First-principles data

Formula, System, Theory, Peak retarding force on the recoiling magnesium atom [eV/Å], Outward normal displacement of Mg at peak force [Å], Ejection angle from the surface normal as the Mg clears the surface [°], Lateral KE of the ejected Mg as it comes clear [eV], Kinetic energy in the slab upon escape of the magnesium atom [eV], Δr_max of the slab atoms as the ejected Mg comes clear [Å]
"initially bare MgO(100), then modified (O replaced by 2 Cl: 5.7 per nm²)", "recoil ejection of Mg from the surface, kick along the outward normal to the Mg atom, which has 6 Mg-Cl bonds to the surface and lies 1.42 Å below the highest atom, 1.41 nm² cell at 0 K, one trajectory after a recoil of 11.52 eV", r²SCAN molecular dynamics, 3.59, 2.76, 13, 0.04, 1.02, 1.32